Q: What does a collision-limit estimate on CCSD(T)//PBE0-D3(BJ) give for the gas-phase reaction NbF5(SMe2) → NbF5 + Me2S (remark: not checked against measurements)?
A: The log10 of the upper-bound first-order rate constant (s⁻¹) in the high-pressure limit at 200 °C is 7.9, the log10 of the upper-bound first-order rate constant (s⁻¹) in the high-pressure limit at 300 °C is 9.6 and the log10 of the upper-bound first-order rate constant (s⁻¹) in the high-pressure limit at 400 °C is 10.8.

Q: What does hybrid DFT (HSE06) give for AlN (wurtzite), In content 50% of cation sites (no applied stress, one SQS realization with cell contents Al24In24N48) (remark: not checked against measurements)?
A: The unit-cell edge length a is 3.316 angstrom and the c is 5.335 angstrom.

Q: What does HSE06 on r2SCAN geometries give for an O atom (neighbours Ga at 1.90 Å (which has 4 O), Ga at 1.99 Å (4 O), In at 2.19 Å (5 O), In at 2.54 Å (5 O); 2.11 Å from the defect) at an O vacancy (charge +2; the missing O was bonded to 3 In; nearest metals In at 2.3 Å, In at 2.4 Å, In at 2.7 Å, Ga at 3.0 Å and Zn at 3.1 Å) in amorphous In-Ga-Zn oxide (In:Ga:Zn = 4:2:3) (remark: such values missed their lab check; a learned potential made the glass; includes a lasting rearrangement of the glass; the sign means little, as η is near 1)?
A: The C_Q(¹⁷O) is -3.01 MHz and the asymmetry parameter of the nuclear quadrupole interaction is 0.90.

Task: estimate the DFT (r2SCAN) result for a freestanding 1.5-nm-diameter nanowire oriented along the [100] direction of nickel silicide (NiSi) (space group Pnma, #62) (76 atoms per unit cell, composition Ni38Si38).
Answer: fraction of bulk bonds broken in the ideal cut (bond cutoff 2.72 Å) 14 % and proportion of under-coordinated atoms in the unrelaxed, as-cut geometry 47 %

Q: What does DD-PBE0 give for V_O in amorphous Ga-Zn-O (Ga:Zn = 1:5 at. ratio) (remark: a learned potential made the glass; not checked against measurements)?
A: The site-to-site standard deviation of the minimum single-hop vacancy migration barrier, q = +2 is 0.41 eV.

Task: estimate the RPBE//rev-vdW-DF2 result for the reaction Ru(cod)(CO)2* → Ru(CO)2* + cod* on Ru(0001) (cod: 1,5-cyclooctadiene) (remark: this method puts whole depositions too far uphill).
Answer: reaction energy for separately adsorbed reactants and products 0.77 eV

Task: estimate the HSE06 on r2SCAN+rVV10 geometries result for Pb-alloyed RP Sr2TiO4 (2 Sr → Pb per 4 f.u.) (lowest-energy arrangement identified, zero stress, space group P-1) (remark: not checked against measurements).
Answer: computed energy band gap 2.60 eV

Task: estimate the transition-state theory on optB88-vdW//r2SCAN+rVV10 result for the reaction Ru(EtCp)2 → C14H17Ru* + H* (by C-H scission; Ru(EtCp)2 = bis(ethylcyclopentadienyl)ruthenium) at a full inhibitor layer of butanal (bound by butanal → C4H7O* + ½ H2; 6.1 per nm²) on clean Co(0001) (1.47 nm² supercell, gas pressure 10 Pa) (remark: not checked against measurements; a structure isn't fully relaxed; from a constrained structure, not a true saddle; the final products' energy is unknown; the inhibitors move aside, over an unknown barrier; with estimated vibrations).
Answer: log10 of the net rate per site in s⁻¹ at 150 °C, for this reaction in the absence of competing ones -43.7, log10 of the net rate per site in s⁻¹ at 250 °C, for this reaction in the absence of competing ones -35.6 and log10 of the net rate per site in s⁻¹ at 350 °C, for this reaction in the absence of competing ones -30.1

Q: What does r2SCAN+rVV10 give for S at the Se position in GeAsSe (space group Pnna, #52)?
A: The Bader charge of the S atom in charge state 0 is -0.75 e.

Task: estimate the PBE0-D3(BJ)/SMD//B3LYP-D4 result for the aqueous reaction SiF3(Si(SiH3)3) + H2O2 → SiF3(OSi(SiH3)3) + H2O (undissociated molecules at 1 mol/L in pure water, no explicit solvent) (remark: checked against only a few measurements).
Answer: reaction free energy at 25 °C -474.6 kJ mol⁻¹

Q: What does PBE0-D3(BJ)//ωB97X-D3(BJ) give for the gas-phase dissociation BH2(vinyl) → BH(vinyl) + H (remark: not checked against measurements)?
A: The ΔE_diss(0 K) is 4.15 eV.

Task: estimate the optB88-vdW//rev-vdW-DF2 result for the reaction CH2N* → CH2* + N* on Hf/N-terminated HfN(100) (remark: the same calculation in rev-vdW-DF2 missed its lab check; the program warned about an electronic state).
Answer: activation energy (Ea) relative to the adsorbed reactant state 1.61 eV

Task: estimate the transition-state theory on HSE06-D3(BJ)//r2SCAN+rVV10 with a ωB97M-V cluster correction result for the reaction SiH3(g) + Cl* → SiH3Cl(g) (abstraction by a radical) at a surface Si atom on Si(110) surface covered with adsorbed chlorine (surface supercell of 1.25 nm²) (remark: r2SCAN+rVV10 missed its lab check on barriers; a barrierless path may exist; includes the strain of a crowded layer).
Answer: log10(rate/s⁻¹) per free site from the gas at 1 Torr, 400 °C 3.2, log10(rate/s⁻¹) per free site from the gas at 1 Torr, 600 °C 3.5, log10(rate/s⁻¹) per free site from the gas at 1 Torr, 800 °C 3.7 and log10(rate/s⁻¹) per free site from the gas at 1 Torr, 1000 °C 3.9

Q: What does PBE0-D3(BJ)/SMD//B3LYP-D4 with no outer waters give for the aqueous conversion of [In(C2H4NO2)(H2O)4]²⁺ (octahedral, singlet, ligand bound by 1 O on N and 1 carbonyl O, protonated at amide N) to [In(C2H4NO2)(H2O)6]²⁺ (dodecahedral, singlet, ligand bound by 1 O on N and 1 carbonyl O, protonated at amide N) (balanced by liquid water; ligand, in any protonation state: acetohydroxamate) (remark: not checked against measurements)?
A: The ΔG° at 25 °C is 35.2 kJ mol⁻¹.

Q: What does RPBE + dilute-defect thermodynamics give for Si vacancy in Ti5Si3 (space group P63/mcm) (remark: not checked against measurements; it's magnetic in only some functionals)?
A: The effective defect formation energy in the stoichiometric compound at low temperature is 1.98 eV.

Task: estimate the LC-ωPBE-D3(BJ)/SMD//B3LYP-D4 result for aqueous-phase rupture of the Mo–O linkage in MoO2(OH)-OMoO2OH, a cluster mimicking MoO3, by a pair of HF molecules (route starting with metal binding of the new group, in 1 M pre-associated etchant with 3 extra explicit solvent waters) (remark: this method missed its lab check; includes the metal's uptake of water; the metal may hold too few waters; forms with a further bridge, which can be much lower, were left out).
Answer: G(reactant complex) − G(separated reactants) at 25 °C 25.5 kJ mol⁻¹, G(TS1) − G(separated reactants) for Mo–F formation at 25 °C 36.9 kJ mol⁻¹, Gibbs energy change at 25 °C from the separated reactants to the first intermediate (bond uncleaved, metal bearing a new group other than water) -2.8 kJ mol⁻¹, ΔG(TS2, Mo–F formation + H transfer) vs. separated reactants at 25 °C 4.5 kJ mol⁻¹, ΔG(separated reactants → Int2) at 25 °C, with the bond still intact and a new ligand other than water on the metal -21.4 kJ mol⁻¹ and free energy of the H-transfer transition state TS3 relative to the isolated reactants at 25 °C -11.6 kJ mol⁻¹

Q: What does r2SCAN+rVV10 give for non-polar orthorhombic HfO2 (space group Pbcn) (in-plane lattice fixed to the polar phase's (101) plane at +2% biaxial strain, most stable orientation of this phase)?
A: The effective coordination number of Hf is 5.8, the average length of bonds to Hf is 2.072 angstrom, the effective coordination number of O is 2.9 and the average length of bonds to O is 2.072 angstrom.

Q: What does transition-state theory on r2SCAN+rVV10 give for the reaction B-N + H2 → B-H + H-N of one molecule with one B-N bond in H-containing amorphous SiBCN (8 at.% H, simulated as Si28B24N54C8H10) (at one 1.44 Å bond picked for a low product, with the attacked B bonded to 2 N and 1 C, and the leaving N to 1 H and 2 B at angles of 104° and 114° to the bond) (remark: not checked against measurements; the glass is a bond-switching model; a higher saddle may lie on the way; no tunnelling or back reaction)?
A: The common logarithm of the preexponential factor A in s⁻¹ (T = 25 °C, zero-point contribution included) is 11.4, the common logarithm of the preexponential factor A in s⁻¹ (T = 400 °C, zero-point contribution included) is 11.6 and the common logarithm of the preexponential factor A in s⁻¹ (T = 900 °C, zero-point contribution included) is 11.5.

Q: What does r2SCAN+rVV10 give for the reaction O-H* + RuO4 → O-RuO3(OH)* at a full inhibitor layer of methanesulfonic acid (bound by MeSO3H + OH* → CH3SO3* + H2O; 3.4 per nm²), less one molecule per cell, on a-SiO2 with a surface OH coverage of 4.1 per nm² (supercell area of 1.45 nm²) (remark: not checked against measurements; one patch of a glass that a learned potential made; the slab has a lower form)?
A: The transition-state energy relative to the separated reactants is 0.85 eV, the activation barrier from the adsorbed state is 1.46 eV, the inhibitor-induced shift in transition-state energy (inhibited minus uninhibited surface, each at its best site) is 0.21 eV and the ΔEr for forming the adsorbed products from the non-interacting reactants is 0.52 eV.

Task: estimate the PBE0-D3(BJ) on r2SCAN+rVV10 geometries result for the reaction Si-N + HF → Si-F + H-N of one molecule with one Si-N bond in a-Si3N4 (for one 1.78 Å Si–N bond chosen for its low-energy transition state, attacked Si coordinated by 4 N, leaving N by 3 Si, Si–N–Si angles 116° and 125° to that bond) (remark: barely checked against measurements; a learned potential made the glass; probably about 0.2 eV too low, to judge by coupled cluster on molecules; the attacked bond doesn't fully break).
Answer: reaction barrier measured from the free molecule and the empty glass 0.33 eV

Task: estimate the scalar-relativistic r2SCAN result for a single gas-phase pair of neutral Sn and Lu atoms (lowest state found, referenced to the free atoms) (remark: not checked against measurements).
Answer: interaction energy at a separation of 0.4 Å 7907.1 eV, interaction energy at a separation of 0.45 Å 5439.6 eV, interaction energy at a separation of 0.5 Å 3840.2 eV, interaction energy at a separation of 0.6 Å 2070.3 eV, interaction energy at a separation of 0.7 Å 1182.4 eV and interaction energy at a separation of 0.8 Å 693.1 eV

Q: What does r2SCAN+rVV10 give for Ti-substituted ZrO2 (monoclinic, P21/c) with a Ti cation fraction of 6.25% (in-plane cell vectors of the polar phase's (001) plane scaled by 0% biaxial strain, own orientation of lowest energy, one special quasi-random Zr30Ti2O64 cell)?
A: The Z*(Ti), mean is 5.18 e, the Z*(Zr), mean is 5.32 e and the Z*(O), mean is -2.66 e.

Task: estimate the LC-ωPBE-D3(BJ)/SMD//B3LYP-D4 with no outer waters result for the aqueous equilibrium [CrO2(O2)(OH)]⁻ + H2O2 ⇌ [CrO(O2)2(OH)]⁻ + H2O (ligand, in any protonation state: peroxide) (remark: not checked against measurements, and ωB97M-V/SMD's mean absolute error on binding constants is 8.1 log units).
Answer: log10 equilibrium constant (25 °C) 3.0

Q: What does ωB97M-V//ωB97X-D3(BJ) give for the gas-phase reaction e + MoO2I2 → MoOI2 + O⁺ + 2e (remark: not checked against measurements)?
A: The thermodynamic threshold energy at 0 K is 19.46 eV.